Calculated properties

Calculations on a (100)-oriented Ag2Te4O11 surface (P-1) (terminated by O (out of AgTeO4) over half a layer of Ag2Te2, O, O, AgTeO3 (out of AgTeO4) and 3 O, from the bulk band edges) with DFT-r2SCAN yield an E_vac − E_CBM of 4.28 eV. With DFT-r2SCAN, we obtain for a (112)-oriented SrGa2(P2O7)2 surface (P-1) (terminated by O over half a layer of O and O, from the bulk band edges) an E_vac − E_CBM of 3.59 eV. Calculations on the (110) surface of SrNb8O14 (Pbam) (ending in half a plane of Sr2O2 over Nb, from the bulk band edges) with DFT-r2SCAN yield an E_vac − E_CBM of 3.54 eV. With DFT-HSE06, we obtain for the (110) surface of Rb2CuBr2Cl2 (Cmce) (ending in half a plane of Cl over half a plane of Br, half a plane of Rb, half a plane of Cu, half a plane of Rb, half a plane of Br, half a plane of Cl and Cl, from the bulk band edges) an E_vac − E_CBM of 4.77 eV. With r2SCAN+U, we obtain for a (10-2)-oriented MgFe(CO3)2 surface (P-1) (terminated by 2 O over MgFeC2O2, from the bulk band edges) an E_vac − E_CBM of 2.52 eV. With DFT-HSE06, we obtain for a (10-1)-oriented YSnF7 surface (P21/c) (terminated by YF2 over 3 F, from the bulk band edges) an E_vac − E_CBM of 3.13 eV. With r2SCAN+rVV10, we obtain for a (001)-oriented BaV2F12 surface (C2) (terminated by F over F and F, from the bulk band edges) an E_vac − E_CBM of 6.91 eV. Calculations on a (31-42)-oriented Sr3In(BO3)3 surface (R-3) (terminated by SrO (out of Sr3B3O5) over O, O, Sr2B3O4 (out of Sr3B3O5) and 2 O, from the bulk band edges) with DFT-HSE06 yield an E_vac − E_CBM of 1.14 eV. Calculations on the (110) surface of La2Ti2O7 (Cmc21) (ending in O over Ti and O, from the bulk band edges) with DFT-HSE06 yield an E_vac − E_CBM of 2.41 eV. With DFT-r2SCAN, we obtain for the (10-14) surface of CaAl2As2O7 (R32) (ending in O over Al, O and O, from the bulk band edges) an E_vac − E_CBM of 1.61 eV. With DFT-HSE06, we obtain for a (111)-oriented MgB2C2 surface (Cmce) (terminated by B over C, B, C and BC, from the bulk band edges) an E_vac − E_CBM of 3.19 eV. Calculations on a (010)-oriented TbCuS2 surface (P21/c) (terminated by Tb over S, from the bulk band edges) with DFT-HSE06 (remark: 4f levels left out) yield an E_vac − E_CBM of 1.88 eV. With DFT-r2SCAN, we obtain for the (001) surface of Hf2Pt2InSb (I-42d) (ending in half a plane of Pt over Hf2InSb, from the bulk band edges) an E_vac − E_CBM of 3.65 eV. With DFT-r2SCAN, we obtain for the (111) surface of half-Heusler TiIrSb (F-43m) (ending in Sb over Ir, from the bulk band edges) an E_vac − E_CBM of 3.82 eV. With DFT-HSE06, we obtain for a (001)-oriented stannite-type Cu2ZnSnS4 surface (terminated by half a layer of Cu over 2 S, from the bulk band edges) an E_vac − E_CBM of 4.25 eV. With DFT-HSE06, we obtain for a (110)-oriented ordered BaHf0.125Ti0.875O3 surface (I4mm) (terminated by half a layer of O over Ba4Ti4O4, from the bulk band edges) an E_vac − E_CBM of 2.64 eV. Calculations on a (100)-oriented defect chalcopyrite ZnIn2Te4 surface (terminated by Te over Te and ZnIn2, from the bulk band edges) with r2SCAN+rVV10 yield an E_vac − E_CBM of 4.45 eV. Calculations on a (01-13)-oriented MgBr2 surface (P-3m1) (terminated by Br over Mg, from the bulk band edges) with r2SCAN+rVV10 yield an E_vac − E_CBM of 2.18 eV. With r2SCAN+U, we obtain for a (110)-oriented LiMnVF6 surface (P42nm) (terminated by F over 2 F, from the bulk band edges) an E_vac − E_CBM of 5.37 eV. With DFT-HSE06, we obtain for a (11-20)-oriented Nd3UO6Cl3 surface (P63/m) (terminated by Cl over Cl, half a layer of Nd, 2 O and Nd, from the bulk band edges) (remark: 4f levels left out) an E_vac − E_CBM of 3.84 eV. With DFT-HSE06, we obtain for a (110)-oriented AgNb3O8 surface (Ibam) (terminated by O over O and 2 O, from the bulk band edges) an E_vac − E_CBM of 5.38 eV. With DFT-r2SCAN, we obtain for a (010)-oriented beta-LaS2 surface (terminated by S over La, from the bulk band edges) an E_vac − E_CBM of 4.72 eV. Calculations on a (0001)-oriented ordered W0.5Mo0.5S2 surface (P-3m1) (terminated by S over Mo, S, S and W, from the bulk band edges) with r2SCAN+rVV10 yield an E_vac − E_CBM of 4.40 eV. With DFT-HSE06, we obtain for the (010) surface of Ba(OH)2·H2O (Pmc21) (ending in OH over 2 H, from the bulk band edges) an E_vac − E_CBM of 0.44 eV. With DFT-r2SCAN, we obtain for the (001) surface of Lu2O2(O2) (C2/m) (terminated by O over Lu, from the bulk band edges) an E_vac − E_CBM of 1.54 eV. Calculations on a (110)-oriented antifluorite Rb2Se surface (terminated by Rb2Se over Rb2Se, from the bulk band edges) with r2SCAN+rVV10 yield an E_vac − E_CBM of 1.63 eV. With r2SCAN+U, we obtain for a (110)-oriented SrV3O7 surface (Pnma) (terminated by O over V, from the bulk band edges) an E_vac − E_CBM of 3.26 eV. Calculations on a (11-26)-oriented LiTaF6 surface (R-3) (terminated by half a layer of F over F, half a layer of F and LiTa, from the bulk band edges) with DFT-r2SCAN yield an E_vac − E_CBM of 3.84 eV. With r2SCAN+U, we obtain for a (001)-oriented TiWO4 surface (P2/m) (terminated by O over Ti, O, O and W, from the bulk band edges) an E_vac − E_CBM of 5.23 eV. With DFT-HSE06, we obtain for a (011)-oriented Rb2PdSe2 surface (Immm) (terminated by Rb over Se, from the bulk band edges) an E_vac − E_CBM of 1.90 eV. With DFT-r2SCAN, we obtain for a (010)-oriented PbZrO3 surface (Amm2) (terminated by O over PbZrO, from the bulk band edges) an E_vac − E_CBM of 1.23 eV. Calculations on the (001) surface of alpha-VO(SO4) (terminated by O over 4 O, from the bulk band edges) with DFT-HSE06 yield an E_vac − E_CBM of 4.75 eV.